Within hybrid DFT (HSE06), rubidium copper iodide (Rb3CuI2) [#71] is found to have a theoretical band gap of 2.7 eV.
magnesium cadmium zinc oxide (Mg2CdZnO4) [#115] (-0.5% strain applied along the [001] axis) was studied in DFT (r2SCAN), where its theoretical band gap equals 1.8 eV.
Within HISS, francium thallium tantalum oxide (FrTl2TaO4) [#121] is found to have a theoretical band gap of 2.2 eV.
YPtInAl4 [P4/mmm] was studied in r2SCAN+SOC, where its theoretical band gap equals 0.0 eV.
the Ti-Pt-Pd compound TiPtPd2 [#123] (with the lattice vectors of HfPtPd2) was studied in hybrid DFT (HSE06), where its theoretical band gap equals 0.0 eV.
cobalt platinum fluoride (CoPtF6) [#148] ((10-10) plane strained biaxially by +0.8%) was studied in hybrid DFT (HSE06) (remark: doubtful: two programs disagree under PBEsol), where its theoretical band gap equals 3.7 eV.
Within hybrid DFT (HSE06), hafnium titanate [#26] is found to have a theoretical band gap of 4.3 eV. As measured, HfTiO4 (orthorhombic, Pbcn) has an optical gap of 3.42 eV (nanostructure, nanocrystalline sputtered film, allowed indirect transition, optical transmission).
cubic barium disilicide ((001) plane strained biaxially by +2.4%) was studied in DFT (r2SCAN) (remark: doubtful: the gap is so narrow that the bands may be crossed or inverted), where its theoretical band gap equals 0.1 eV. Experimentally, unstrained BaSi2 (orthorhombic) has a band gap of 1.3 eV (polycrystal, resistivity vs temperature).
Within DFT (r2SCAN), marcasite-type ruthenium diarsenide (+2% strain applied along the [001] axis) is found to have a theoretical band gap of 0.5 eV. Experimentally, unstrained RuAs2 (Pnnm) has an optical gap of 0.8 eV (300 K, direct, approximate).
YSeI [#59] ((001) plane strained biaxially by -3%) was studied in HSE06+D3, where its theoretical band gap equals 2.9 eV.
BeMg4S4Te [R3m] was studied in HSEsol, where its theoretical band gap equals 1.8 eV.
the Mn-Co-Pt-Ni compound MnCoPtNi [#47] ((001) plane strained biaxially by -0.75%) was studied in DFT (PBEsol), where its theoretical band gap equals 0.0 eV.
Within DFT (LDA), CdZn2Se3 [Imm2] is found to have a theoretical band gap of 0.8 eV.
Within hybrid DFT (HSE06), InGaAlSb3 [Cc] is found to have a theoretical band gap of 1.1 eV.
InO [I4/mmm] was studied in hybrid DFT (HSE06), where its theoretical band gap equals 1.6 eV.
Within GW (G₀W₀@r2SCAN), tantalum bismuth vanadium oxide (TaBiV2O10) [#38] is found to have a theoretical band gap of 2.4 eV.